Computed values

[ωB97M-V//r2SCAN+rVV10] model SiOCH: methylated a-SiO2, 2.8 Si-CH3 nm⁻², 1.4 OH nm⁻², SiH3Cl adsorbed, simulation cell cross-section 1.45 nm² (remark: not checked against measurements; one patch of a glass that a learned potential made; the slab may have a lower form): non-dissociative adsorption energy (negative if bound) = -0.47 eV
[HSE06 on r2SCAN+rVV10 geometries] Mg/Zr co-substituted wurtzite AlN with cation-site fractions of 16.7% Mg and 16.7% Zr, (0001) layer biaxially strained by -2%, one Al32Mg8Zr8N48 quasirandom cell, no configurational averaging (remark: this method missed its lab check): calculated energy band gap (counting any defect levels) = 3.22 eV
[ωB97M-V//r2SCAN+rVV10] Al2O3 in its bulk form (R-3c), etch reaction 1/2 Al2O3(s) + 3 Hacac(g) → Al(acac)3(g) + 1.5 H2O(g) (remark: only r2SCAN+rVV10 has a lab check's verdict): ΔE_overall per atom removed = -0.37 eV
[ωB97M-V/SMD//B3LYP-D4] oxidation of the Ge-Si bond in the SiGe cluster model GeH(GeH3)(SiH3)-SiH3 by aqueous peracetic acid, concerted oxidation with 3 additional explicit waters, etchant concentration 1 mol L⁻¹ (remark: this method missed its lab check): G_rel of the reactant complex (RC) at 25 °C, with the infinitely separated reactants set to zero = 20.5 kJ/mol, Gibbs energy of the transition state relative to the separated reactants (Ge-O forms, Si-O forms, Ge-Si breaks, O-O breaks and H transfer, 25 °C) = 110.2 kJ/mol, ΔG of the product complex vs. separated reactants (25 °C) = -397.7 kJ/mol
[r2SCAN meta-GGA] Rh self-diffusion along the coincidence interface of Rh(111) with β-Si3N4(0001), 25:3 surface unit cells, twist angle 30°, in-plane strain in Si3N4 of 2% and 2% (remark: this method missed its lab check; an idealized interface): Rh vacancy migration energy along [-101] = 1.22 eV, Rh vacancy migration energy along [1-21] = 1.22 eV, Em(Rh_i) along [-101], self-interstitial = 2.34 eV, Em(Rh_i) along [1-21], self-interstitial = 2.34 eV
[r2SCAN+rVV10] Si27C18O45H54 model of organosilicate glass (SiCOH) with a methyl-to-silicon ratio of 2:3, reaction Si-CH3 + H2S → Si-SH + CH4 of one molecule with one Si-CH3 bond, attack on Si bonded to 3 O and 1 C, cleaving one typical 1.85 Å bond to C that carries 3 H and 1 Si, at 108°, 112° and 113° to that bond (remark: the glass is a bond-switching model): ZPE correction to the energy of the reactant complex (relative to the isolated molecule and pristine glass) = 0.06 eV, zero-point vibrational energy (ZPVE) correction to the saddle-point energy relative to the free molecule and the gas-free glass = 0.05 eV, reaction zero-point correction ΔZPE (vs. free gas and empty glass, by-product outgassed) = 0.07 eV
[rev-vdW-DF2] Sn-doped stepped Mo(321) (one substitutional dopant in the top plane) (remark: this method missed its lab check on pure metals): impurity formation energy E_form for Sn in place of Mo, relative to the elemental solids α-Sn and Mo = -1.97 eV, solute segregation energy (zero at the corresponding site 4.0 Å deep, negative where this site is more stable) = -2.69 eV
[one-shot HSE06 on r2SCAN+rVV10 orbitals and geometries] vacuum-separated HfO2 (-111) slab containing 5 cation layers and constructed from the monoclinic structure (space group P21/c), each face with 4 O exchanged for NH per 44 Å² (remark: not checked against measurements; sensitive to the arrangement of H): change in ionization potential relative to the bare film (from the bulk VBM, averaged over both surfaces) = -1.91 eV
[r2SCAN-D4//ωB97X-D3(BJ)] gaseous Mo(MeCp)(CO)2, name: dicarbonyl(methylcyclopentadienyl)molybdenum: electronic energy of the quartet relative to the doublet = 0.24 eV
[HSE06+rVV10 on r2SCAN+rVV10 geometries] one Ca atom on free-standing pristine monolayer 1T-TiS2 (remark: the same calculation in r2SCAN+rVV10 missed its lab check): depth of the deepest binding site below the free-atom energy (positive if bound) = 4.36 eV, transition-state energy for penetration relative to the free atom = -0.14 eV
[LC-ωPBE-D3(BJ)/SMD//B3LYP-D4] the aqueous reaction Si(NH2)3(NHSiH3) + H3PO4 → SiH3(NH2) + Si(NH2)3(OP(O)(OH)2), undissociated molecules at 1 mol/L in pure water, no explicit solvent (remark: checked against only a few measurements): Gibbs free energy change for the reaction at 25 °C = -78.6 kJ/mol
[DFT (PBEsol)] otherwise H-covered Si(001)-2×1, band of the bend of GeH bonded to Ge and two Si (4 modes per cell) at the reacting site after the step Cl* + H* → HCl(g) (with one atom from each of two neighbouring top atoms that aren't dimerised (GeH-Cl and GeH-H); each site atom also has an outer H), 2.4 nm² cell (remark: the product may have lower forms): harmonic vibrational frequency (intensity-weighted average) = 543 1/cm
[binary-encounter-Bethe (BEB) theory on Hartree-Fock orbitals with an ωB97M-V threshold] gaseous SiEtCl3, name: trichloro(ethyl)silane (remark: not checked against measurements): electron-impact ionization rate constant (Maxwellian EEDF, Te = 2 eV) = 1.9e-16 m³/s, electron-impact ionization rate constant (Maxwellian EEDF, Te = 3 eV) = 2.2e-15 m³/s, electron-impact ionization rate constant (Maxwellian EEDF, Te = 5 eV) = 1.8e-14 m³/s, electron-impact ionization rate constant (Maxwellian EEDF, Te = 10 eV) = 1.1e-13 m³/s
[HSE06 ΔSCF on r2SCAN+rVV10 geometries] NH2/NH-terminated a-Si3N4 (4.3 NH2 nm⁻², 4.3 NH nm⁻²), C atom (in C5HF6O2, which has no bond to the surface; bonded to H and 2 C) of reacted hexafluoroacetylacetone (enol) (split into C5HF6O2 (with no bond to the surface) and H (on N)), areal coverage of 0.86 per square nanometer (remark: its lab check passed, but had no case like this; one small patch, and a learned potential made the glass; the surface is metastable, as it has a lower form; other products may be lower): C 1s core-electron binding energy (CEBE) from the adsorbate-free substrate's vacuum level on a scale anchored to one measured line = 288.41 eV
[transition-state theory on HSE06-D3(BJ)//r2SCAN+rVV10] clean Si(001)-2×1, reaction Si3H8(g) → SiH(SiH3)2* + H* (dissociative adsorption) at the two atoms of one dimer (bare Ge and bare Ge), 2.36 nm² cell (remark: r2SCAN+rVV10 missed its lab check on barriers): base-10 logarithm of the rate constant (s⁻¹) at 800 °C, with the adsorbed state as the initial state = 9.2, base-10 logarithm of the rate constant (s⁻¹) at 1000 °C, with the adsorbed state as the initial state = 9.5
[ωB97M(2)//PBE0-D3(BJ)] gas-phase reaction Hf(OiPr)4 + H2S → Hf(OiPr)3(SH) + iPrOH (remark: not checked against measurements): ΔH_rxn at 298 K = 35.4 kJ/mol
[PBEsol on r2SCAN geometries] interstitial Cu in amorphous W36Si14N50, optimized from starting points in the largest free-volume pockets, avg. over sites (remark: not checked against measurements; a learned potential made the glass; the glass settled further at some sites): E_sol vs. bulk Cu = 0.36 eV
[RPBE//rev-vdW-DF2] atomic H adsorbed on Si-terminated tetragonal MoSi2(112) precovered with 2.4 N(CH3)2 per nm², cell cross-section 1.24 nm^2 (remark: the same calculation in rev-vdW-DF2 missed its lab check on clean surfaces): E_f [reference species: H2(g)] = -0.35 eV, change in adsorbate binding energy from the clean surface (positive = weakened, negative = strengthened) = 0.13 eV
[r2SCAN ΔSCF on r2SCAN+rVV10 geometries] adsorbate-free Rh (111) facet, N atom (in C6H18N3Si; bonded to 2 C and Si) of reacted SiH(NMe2)3 (split into C6H18N3Si (on Rh) and H (on Rh)), areal coverage of 1.01 per square nanometer (remark: not checked against measurements; other products may be lower; the hole is probably overscreened in this small cell): N 1s XPS chemical shift vs. gas-phase SiH[N(CH3)2]3 (N bonded to 2 C and Si) after adding the surface's pre-adsorption work function = -0.26 eV, final-state (screening) part of the N 1s shift (relative to N bonded to 2 C and Si in gaseous SiH(NMe2)3, after adding the adsorbate-free surface's work function) = -1.82 eV
[optB88-vdW//rev-vdW-DF2] SiBr(CH3)3 on the (110) surface of tungsten (remark: the same calculation in rev-vdW-DF2 missed its lab check on binding energies): G_ads (harmonic), 10 Pa, 200 °C = 0.36 eV, G_ads (harmonic), 10 Pa, 300 °C = 0.60 eV, G_ads (harmonic), 10 Pa, 400 °C = 0.83 eV
[r2SCAN+rVV10] GaMe3 adsorbed on bare θ-TaN(0001), ending in Ta, coverage 1.12 per nm², reacted: split into GaCH3 (on Ta), CH2 (on Ta), H (on Ta) and CH3 (on Ta), 2 Ga-C and 1 C-H bonds opened (remark: this method missed its lab check; the surface is metastable, as it has a lower form; other products may be lower): ΔE_ads, reactive, from the gas phase (exothermic < 0) = -6.36 eV
[rev-vdW-DF2] reaction AlH2(N(CH3)3)* → AlH2* + N(CH3)3* on Al-terminated θ-CuAl2(001) (remark: this method puts whole depositions too far uphill): energy change of the surface reaction, each species adsorbed on its own = 0.05 eV
[PBE0-D3(BJ)] gas-phase reaction Rh(EtCp)(chd) → Rh(cyclo[CH2CHCHCHCHCH]) + EtCpH, EtCpH: 1-ethylcyclopentadiene, chd: 1,3-cyclohexadiene (remark: not checked against measurements; a ground state's spin is unsure): ΔrH(298 K) = 351.8 kJ/mol, reaction entropy change, ΔSr, at 298 K and 1 bar = 205 J/(mol K)
[HSE06-D3//r2SCAN+rVV10] B2H6 on fluorinated wurtzite ZnO(10-10) with 11.9 F/nm², not dissociated, surface concentration 0.75E14 cm-2 (remark: not checked against measurements; the surface is metastable, as it has a lower form; at best metastable, as a reacted form is lower in r2SCAN+rVV10): adsorption energy (negative if bound) = -0.35 eV